{"formula": "Al1 Ga1 Mn2", "sg": "P4/mmm, #123", "xc": "GGA-PBEsol", "bulk modulus K [GPa]": 168}
{"formula": "La1 O6 Pb2 Ta1", "sg": "R-3, #148", "xc": "GGA-PBEsol", "bulk modulus K [GPa]": 105}
{"formula": "Ba2 Sb2 Sn1", "sg": "Immm, #71", "xc": "MACE-MPA-0 (machine-learned potential)", "bulk modulus K [GPa]": 36}
{"formula": "MgBi2O6", "sg": "P-31m", "xc": "GGA-PBEsol", "bulk modulus K [GPa]": 104}
{"formula": "Rb3K2LiAs2", "sg": "R-3m", "case": "on the lattice of Rb3K2LiSb2", "xc": "r²SCAN", "bulk modulus K [GPa]": 7}
{"formula": "Ag1 Co6 Cu1", "sg": "C2/m, #12", "xc": "EAM (force field)", "bulk modulus K [GPa]": 152}
{"formula": "Pd7 V1", "sg": "I4/mmm, #139", "xc": "SevenNet-l3i5 (machine-learned potential)", "bulk modulus K [GPa]": 160}
{"formula": "Ag1 Hg1 K1 S2", "sg": "C2/m, #12", "xc": "SevenNet-l3i5 (machine-learned potential)", "bulk modulus K [GPa]": 23}